With r²SCAN+rVV10, we obtain for the reaction SiCl3* + H* → SiCl2* + HCl(g) (elimination from an adsorbed fragment; the group's Cl leaves with the other site's H, and its Si atom bonds to that site) at the two atoms of one dimer (Ge-SiCl3 and Ge-H) on otherwise H-passivated Si(001)-2×1 surface (in-plane supercell area 2.36 nm²) a Cl-H distance at the transition state (a bond that the reaction forms) of 1.36 Å, a Si-Ge distance at the transition state (a bond that the reaction forms) of 3.32 Å, a Si-Cl distance at the transition state (a bond that the reaction breaks) of 3.40 Å, a Ge-H distance at the transition state (a bond that the reaction breaks) of 2.17 Å and a lower bound on the transition state's imaginary frequency of 65 cm-1.